Computed values

crystal, symmetry, system, method, remark, activation energy of diffusion at a fixed vacancy concentration [eV]
copper dialuminide (CuAl2), "I4/mcm, #140", "vacancy-mediated migration of vanadium, occupying the Al lattice site, associated with a missing Al atom", PBEsol on r²SCAN geometries, the same calculation in r2SCAN missed its lab check; an upper bound, 0.69
ditantalum nitride (Ta2N), "P-31m, #162", "vacancy-mediated migration of Ca, occupying the Ta lattice site, associated with a missing Ta atom", r2SCAN meta-GGA, this method missed its lab check, 3.67
niobium trialuminide (NbAl3), "I4/mmm, #139", "vacancy-mediated migration of Hf, occupying the Al lattice site, associated with a missing Al atom", r2SCAN meta-GGA, this method missed its lab check; an upper bound, 1.18
Al3Ni2, "P-3m1, #164", "vacancy-mediated migration of Fe, occupying the Al lattice site, associated with a missing Al atom", PBEsol on r²SCAN geometries, the same calculation in r2SCAN missed its lab check, 0.86
titanium carbide (TiC), "Fm-3m, #225", "vacancy-mediated migration of Be, occupying the C lattice site, associated with a missing C atom", RPBE on r²SCAN geometries, the same calculation in r2SCAN missed its lab check, 1.72
MoC, P-6m2, "Cd migration by the vacancy mechanism, on Mo's site, paired with a vacancy of Mo", RPBE on r²SCAN geometries, the same calculation in r2SCAN missed its lab check, 2.69
titanium disilicide (TiSi2), "Cmcm, #63", "vacancy-mediated migration of Ta, substituting for Ti, with an Ti vacancy partner, cell setting a < c < b", r2SCAN meta-GGA, this method missed its lab check; an upper bound, 5.35
molybdenum phosphide (MoP), "P-6m2, #187", "vacancy-mediated migration of Ta, occupying the Mo lattice site, associated with a missing Mo atom", PBEsol on r²SCAN geometries, the same calculation in r2SCAN missed its lab check; a structure wasn't relaxed in its final electronic state, 4.19